PBEsol ΔSCF on r2SCAN+rVV10 geometries run on amorphous SiO2 with 4.1 F per nm², C atom (bonded to H, C and N; one of 2 alike) of intact adsorbed imidazole, coverage 0.69 per nm² (remark: not checked against measurements; one small patch, and a learned potential made the glass; the surface is metastable, as it has a lower form) finished: core-level C 1s binding-energy shift (relative to C bonded to H, C and N in gaseous imidazole, 1.37 and 1.37 Å from its heavy neighbours) = 1.23 eV